Computed values

Crystal	Method	Calculated band gap [eV]
delafossite copper indium oxide	GGA-PBEsol	0.4